crystal	case	functional	remark	energy with respect to the monoclinic-phase film [meV per formula unit]
antipolar orthorhombic (Pbca) Hf0.5Zr0.5O2 with Si on 6.25% of the cation sites	clamped to the polar phase's (111) plane at +2% biaxial strain, in its own lowest orientation, one quasi-random Hf15Zr15Si2O64 cell	r2SCAN	not checked against measurements	53.0
antipolar orthorhombic (Pbca) ZrO2 doped with 6.25 cat.% Ge	εxx = εyy = +3% referred to the polar phase's (001) plane, this phase's own lowest-energy orientation, one SQS realization, Zr30Ge2O64	LDA	not checked against measurements	112.1